- ordered Ge0.25Si0.75 (11-20) surface [P3m1], hydrogen-terminated film, 7.8 Å thick: DFT (PBEsol) (remark: doubtful: it includes the strain energy of another functional's geometry) E_surf with the bulk solid and H2 molecules as reference states 0.218 J/m^2
- CrO3 [Ama2], V_O^× defect (site 2 of 3), 32-atom supercell, O-rich conditions: DFT-LDA (remark: doubtful: it includes the strain energy of another functional's geometry) energy of formation 1.4 eV
- TaW [P2/m], (010) surface, 6.8 Å film: r2SCAN meta-GGA surface energy σ 3.1 J/m^2
- O1-NiO2 [P-3m1], atomically thin sheet, 1-layer: revPBE ionisation energy 8.0 eV
- dolomite-type B2BaO6Ti, Sb_Ti defect, on 1 of 4 sublattice sites: optB88-vdW total spin magnetic moment of the cell 0.966 μ_B, largest local magnetic moment (spin contribution) 0.255 μ_B
- MgRuY (010) surface [Cmcm], thickness t = 4.5 Å: DFT (PBE) DOS near E_F (about ±0.2 eV) 1.139 states/eV per atom
- B3Ca3LiMgN6 [R-3m]: DFT (PBEsol) bulk modulus 95 GPa
- IPZr [P3m1], atomically thin sheet, layer count 3: DFT-LDA (remark: doubtful) vacuum work function 6.5 eV